With HISS, we obtain for an O vacancy with added 2 H near the interface of HfO2/SiO2 on Si0.75Ge0.25(001) strained to Si (at a depth of 0.1 Å in a-SiO2 from interface 1, its boundary with the upper Si0.75Ge0.25(001) surface) (remark: one site in one model; a metastable level in HSE06; the passivant doesn't stay bonded at the defect; its depth differs with its charge; the same calculation in HSE06 missed its lab check) an E(+2/+1) − EV, with EV of Si0.75Ge0.25 of 0.03 eV. With TASK, we obtain for interstitial H near the interface of pseudomorphic Si0.75Ge0.25 on Si(001) (1.3 Å into the Si0.75Ge0.25 from interface 1, 2 Si neighbours at charge +1, 1 Si at charge -1) (remark: one site in one model; a metastable level in HSE06; its depth differs with its charge; the same calculation in HSE06 missed its lab check) an E(+1/0) − EV, with EV of Si0.75Ge0.25 of 0.51 eV. With DFT-HSE06, we obtain for a Si dangling bond bonded to two Si atoms and one O atom near the SiO2/strained Si0.75Ge0.25(001) interface, Si0.75Ge0.25 at the in-plane lattice constant of Si (depth in Si0.75Ge0.25 = 0.8 Å, relative to interface 2) (remark: one site in one model; one charge is only metastable; this method failed its lab check on Si and SiC) an E(0/-1) − EV, with EV of Si0.75Ge0.25 of 1.05 eV, a trap level (0/-1) below EC of Si0.75Ge0.25 of -0.14 eV, a (0/-1) charge transition level above the VBM of amorphous SiO2 of 5.44 eV and a separation between the amorphous SiO2 conduction-band edge and the 0/-1 trap level, EC − Et of 2.03 eV.